formula	case	functional	remark	result
Zn2SnO4 (P4122) with Cl on 1.56% of the O sites (7.7×10²⁰ cm⁻³)	periodic array of neutral dopants, site beside 3 Zn and 1 Sn, at the undoped r2SCAN lattice, no spin-orbit coupling	TASK on r2SCAN geometries	the same calculation in HSE06 missed its lab check	calculated change in Eg on adding as many electrons to the undoped host in jellium -0.028 eV; optical bandgap increase of the undoped host with as many excess electrons in a homogeneous neutralizing background 0.858 eV; m*e,opt of the undoped host at matched carrier density with jellium compensation 0.414 mₑ; unscreened Drude plasma energy with the dopants replaced by jellium at the same free-electron density 1.60 eV
product complex of the gas-phase abstraction MoH2(EtCp)2 + O → MoH(EtCp)2 + OH	on the triplet surface	PW6B95-D3(BJ)//ωB97X-D3(BJ)	not checked against measurements	H_rel (298 K, separated reactants as zero) -357.6 kJ mol⁻¹
V_O near the interface of orthorhombic HfO2 with its (100) face on amorphous SiO2	5.0 Å into the amorphous SiO2 from interface 1, total charge 0, reaction: Si-Si + H2O → Si-OH + H-Si	HSE06 + transition-state theory with a kT/h prefactor	one path at one site in one model; may include a change elsewhere in the stack; the start differs between HSE06 and r2SCAN; not checked against measurements	log10(kf/s⁻¹) with zero-point energy correction at 125 °C -4.1; log10(kf/s⁻¹) with zero-point energy correction at 400 °C 3.1
amorphous phase of In-Ga-Zn-O with 1:2:1 cation stoichiometry	O atom (bonded to 1 In, 1 Ga and 1 Zn; 2.20 Å from the defect) at interstitial H (charge +1; as a hydroxyl; nearest metals Ga at 2.5 Å, Ga at 2.5 Å, Zn at 2.9 Å, In at 3.0 Å and In at 4.0 Å)	HSE06 on r2SCAN geometries	such values missed their lab check; a learned potential made the glass; includes a lasting rearrangement of the glass	C_Q (e²qQ/h) of ¹⁷O 4.70 MHz
t-HfO2:Gd (P42/nmc) with 12.5% Gd on the cation sublattice and 3.12% charge-compensating V_O on the O sublattice	on a (001) polar-phase template at 0% epitaxial strain, in its own energetically favored orientation, one Hf28Gd4O62 quasirandom configuration	DFT (r2SCAN)	the same calculation in r2SCAN+rVV10 missed its lab check; the tetragonal cell is distorted, and is tetragonal only on average	energy relative to the polar orthorhombic Pca2_1 film 4.0 meV per formula unit
otherwise clean Si0.5Ge0.5(001)-2×1 with its in-plane lattice constant fixed to that of Si (strain −2.0%)	reaction SiH2CH3* → SiH2* + CH3* (decomposition of an adsorbed fragment; the group's CH3 moves to a surface Si atom that is two bonds from its site, and its Si atom bonds to a surface Ge atom that is two bonds from its site) at the two atoms of one dimer (Si-SiH2CH3 and Si-H), 2.36 nm² simulation cell	r2SCAN+rVV10	this method missed its lab check on barriers; a lower path may exist; a state with two lone dangling bonds may have a lower, spin-polarized form; may be too high, as neighbouring dimers tilt alike at a saddle; one random arrangement of the alloy; the reference surface relaxed to a lower form	energy barrier 1.24 eV; ΔE‡_rev 1.38 eV
hydroxylated α-Al2O3(0001), with 5.1 terminal OH and 5.1 bridging OH per nm²	recoil ejection of OH from the surface, whole OH group kicked along the outward surface normal, 1 O–Al bond to the surface, group's O atom 0.61 Å below the topmost atom, 1.37 nm² cell, 0 K	DFT (r2SCAN)	not checked against measurements	energy cost of removing a neutral OH group with both fragment and surface held rigid 5.92 eV
clean Ge(100)-p(2×2) with buckled dimers	C atom (in C6H18N3Sn; bonded to 3 H and N; one of 6 alike) of reacted Sn(NMe2)4 (split into C6H18N3Sn (on Ge) and C2H6N (on Ge)), adsorbate coverage of 0.78 per nm²	r2SCAN ΔSCF on r2SCAN+rVV10 geometries	its lab check passed, but had no case like this; other products may be lower	C 1s binding energy (referenced to the vacuum level of the adsorbate-free surface, calibrated to one measured line) 290.41 eV
clean Cu(111) surface	band of the rock of CH3 bonded to N (the 3rd highest in wavenumber of 3 such; one mode per cell) at the reacting site after the step SiMe3(NMe2) → SiMe3* + NMe2*, slab model with a cell area of 0.9 nm²	r2SCAN+rVV10	such values missed their lab check in r2SCAN+rVV10; the product may have lower forms	harmonic frequency ω 1085 cm-1; ν̃_harm with H replaced by ²H 830 cm-1
wurtzite AlN	defect pair of a substitutional zirconium impurity at the aluminum site and a substitutional hafnium impurity at the aluminum site, net charge -1, electron spin 1/2, roughly Cs local symmetry	DD-PBE0 on HSE06 geometries	-	total aluminum spin population 0.22 electrons; total hafnium spin population 0.20 electrons; total nitrogen spin population 0.28 electrons; total zirconium spin population 0.30 electrons
reaction Rh(cod)(Cp)* → Rh(Cp)* + cod* on Rh(111) precovered with 10.2 H per nm²	1.57 nm² cell, cod: 1,5-cyclooctadiene	rev-vdW-DF2	DFT didn't follow the whole path	Rh-C bond length in the transition state (breaking bond) 2.22 Å; rigid-slab imaginary frequency at the first-order saddle point, given as a positive number 189 cm-1; Q_ads^TS (Bader, net) 0.33 e; zero-point energy correction to the forward activation energy -0.14 eV
vacancy on the Si site with added H near the Si4O5N2/Si(001) interface	distance from interface 1 into the Si: 3.4 Å	DFT (r2SCAN)	one site in one model; this method missed its lab check	relaxed Si-H bond length, charge 0 1.490 Å; silicon–hydrogen harmonic stretching wavenumber, charge state 0 2135 cm-1; anharmonic Si–H stretching frequency, charge state 0 2037 cm-1; harmonic Si-D stretch wavenumber at charge state 0 1536 cm-1; anharmonic Si–D stretching-mode wavenumber (q = 0) 1486 cm-1